Calculations on Mg6TaSb2N9 (space group C2/m) with r²SCAN yield a net magnetic moment μ of 0.00 μ_B/atom.